Computed values

Al2B6N5P3 (P3m1, no. 156) | PET-OMat-S (machine-learned potential) | elastic constant C44 116.4 GPa | Poisson's ratio (Hill average) 0.229
Ni3AuO (Pm-3m), neutral Ni-on-Au antisite, 35-atom cell | r2SCAN+rVV10 | density of states within about 0.4 eV of the Fermi level 0.924 states/eV per atom | spin polarisation near the Fermi level -19.47 % | net spin moment of the cell 3.34 μB | largest spin moment on one atom 0.973 μB